DFT results

RPBE//r²SCAN+rVV10 run on H-terminated 4H-SiC(000-1) (one H per top C) with 6.1 H per nm² replaced by F, reaction H(surface) + 1/2 F2(g) → F(surface) + 1/2 H2(g), in-plane supercell area: 0.98 nm2 (remark: r2SCAN+rVV10 missed its lab check on metals; a rebuilt layer, which a real surface needn't reach; on the hexagonally stacked one of this polytype's two terraces) finished: mean reaction energy (from zero up to this coverage) = -2.19 eV